{"compound": "Co8PdS8", "space_group": "Fm-3m", "method": "DFT (r2SCAN)", "small-sphere absorption in water over the 400–700 nm range [μm²/μm³]": 19, "small-sphere absorption in water over the 700–1350 nm range [μm²/μm³]": 5.0}
{"compound": "Sr3Zn2In9", "space_group": "Immm", "method": "DFT (r2SCAN)", "small-sphere absorption in water over the 400–700 nm range [μm²/μm³]": 12, "small-sphere absorption in water over the 700–1350 nm range [μm²/μm³]": 4.1}
{"compound": "Ir2InB", "space_group": "#44", "method": "DFT (r2SCAN)", "small-sphere absorption in water over the 400–700 nm range [μm²/μm³]": 14, "small-sphere absorption in water over the 700–1350 nm range [μm²/μm³]": 5.5}
{"compound": "ThAm2O6", "space_group": "#164", "method": "DFT (r2SCAN)", "small-sphere absorption in water over the 400–700 nm range [μm²/μm³]": 4.4, "small-sphere absorption in water over the 700–1350 nm range [μm²/μm³]": 14}
{"compound": "YNiAl4", "space_group": "#63", "method": "DFT (r2SCAN)", "small-sphere absorption in water over the 400–700 nm range [μm²/μm³]": 12, "small-sphere absorption in water over the 700–1350 nm range [μm²/μm³]": 4.8}
{"compound": "La2RhPt", "space_group": "#38", "method": "DFT (r2SCAN)", "small-sphere absorption in water over the 400–700 nm range [μm²/μm³]": 14, "small-sphere absorption in water over the 700–1350 nm range [μm²/μm³]": 5.6}
{"compound": "AgAu4In", "space_group": "#65", "method": "DFT (r2SCAN)", "small-sphere absorption in water over the 400–700 nm range [μm²/μm³]": 28, "small-sphere absorption in water over the 700–1350 nm range [μm²/μm³]": 1.8}
{"compound": "InSnF6", "space_group": "#225", "method": "DFT (r2SCAN)", "small-sphere absorption in water over the 400–700 nm range [μm²/μm³]": 16, "small-sphere absorption in water over the 700–1350 nm range [μm²/μm³]": 38}